DFT results

Task: estimate the PET-MAD-S 1.6 (machine-learned potential) result for ordered Cd₀.₈Hg₀.₂S₀.₈Te₀.₂ in I4̄m2.
Answer: volume 27.3 Å3/atom

Q: What does PBEsol+DMFT give for A15 V₃Ge ([001]–[110] shear strain: +3.6%)?
A: The largest persistent d-electron local moment in the paramagnet is 0.311 μ_B, the largest instantaneous d-shell magnetic moment is 1.889 μ_B and the effective mass enhancement is 1.321.